Simulation summary

formula & theory & remark & result \\
\hline
Ta$_{2}$N (10-10) (P-31m)/Ga$_{2}$O$_{3}$ (01-12) (R-3c) & r2SCAN+rVV10 & this method failed a lab check: work of separation & work of separation W$_{sep}$ 3.06 J/m2 \\
ScS (100) (Fm-3m)/Cu$_{2}$ZnSiS$_{4}$ (010) (Pmn2$_{1}$) & r2SCAN+rVV10 & this method failed a lab check: work of separation & work of separation W$_{sep}$ 0.541 J/m2 \\
AlAs (110) (F-43m)/ZnGa$_{2}$O$_{4}$ (110) (Fd-3m) & r2SCAN+rVV10 & - & work of separation W$_{sep}$ 1.59 J/m2; shortest interatomic distance across the interface 1.80 Å; interfacial dipole shift 0.0787 eV \\
Sb (0001) (R-3m)/NiAl (110) (Pm-3m) & r2SCAN+rVV10 & - & work of separation W$_{sep}$ 1.03 J/m2; shortest interatomic distance across the interface 2.46 Å; CPD -0.627 eV \\